| crystal | system | theory | remark | energy change on moving the solute from a substitutional site in bulk RhAl to the segregation site [eV] |
|---|---|---|---|---|
| Al-substituting Ti at the [001] symmetric tilt Σ5 (310) grain boundary in CsCl-type RhAl | substituting for Al 1.9 Å from the boundary plane, one solute atom per 0.84 nm² | r2SCAN | not checked against measurements | -0.39 |